Calculated properties

compound & symmetry & case & functional & remark & result & measured \\
\hline
Ga4AlN2P3 & R3m & Pb_Ga center (site 3 of 4), site fraction 1/12 & DFT (PBEsol) & doubtful: it relaxed to a cell whose proportions differ from the given one's by over 8% & density of states within about 0.4 eV of the Fermi level 0.177 states/eV per atom & - \\
tau-MnAl & P4/mmm & - & optB86b-vdW & - & density of states within about 0.4 eV of the Fermi level 0.629 states/eV per atom; spin polarisation near the Fermi level -34.26 %; largest spin moment on one atom 2.366 μB & MnAl (τ, P4/mmm): ordered moment 1.94 μB (for Mn) \\
YbSi3 (ytterbium silicide) & I4/mmm & neutral H_i center, 64 atoms/cell & r²SCAN+D3(BJ) & - & density of states within about 0.4 eV of the Fermi level 0.714 states/eV per atom & - \\
Sc3ZrGe2C2 & P3m1 & Hf_Zr center, site fraction 1/4 & rev-vdW-DF2 & - & density of states within about 0.4 eV of the Fermi level 0.301 states/eV per atom & - \\
Ca2IrO4 & Cmmm & neutral O vacancy (5-fold site), 28-atom cell & DFT (r2SCAN) & - & density of states within about 0.4 eV of the Fermi level 0.464 states/eV per atom & - \\
intermetallic Nb6FeSn & Pm-3 & Zn_Fe center, site fraction 1/4 & rev-vdW-DF2 & - & density of states within about 0.4 eV of the Fermi level 1.023 states/eV per atom; spin polarisation near the Fermi level 8.44 %; net spin moment of the cell 1.275 μB; largest spin moment on one atom 0.781 μB & - \\
Sr2CuNi3Sb4 (strontium copper nickel antimonide) & C222 & Co_Ni center (5-fold site), site fraction 1/9 & DFT (PBEsol) & - & density of states within about 0.4 eV of the Fermi level 0.511 states/eV per atom & - \\
K2HfNbO6 (potassium hafnium niobium oxide) & Fm-3m & - & DFT (r2SCAN) & - & density of states within about 0.4 eV of the Fermi level 0.480 states/eV per atom & - \\
FePt4Ni3 & P4mm & - & DFT (r2SCAN) & - & density of states within about 0.4 eV of the Fermi level 0.902 states/eV per atom; spin polarisation near the Fermi level -53.47 %; largest spin moment on one atom 3.382 μB & - \\
Zr4PtGa3 & Pmm2 & - & r²SCAN+SOC & - & density of states within about 0.4 eV of the Fermi level 0.619 states/eV per atom & - \\
intermetallic RhBi4 & C2/m & - & DFT (PBEsol) & - & density of states within about 0.4 eV of the Fermi level 0.534 states/eV per atom & - \\
MgMnSi (magnesium manganese silicide) & P4/nmm & - & DFT (r2SCAN) & - & density of states within about 0.4 eV of the Fermi level 0.513 states/eV per atom; spin polarisation near the Fermi level -15.93 %; largest spin moment on one atom 2.665 μB & - \\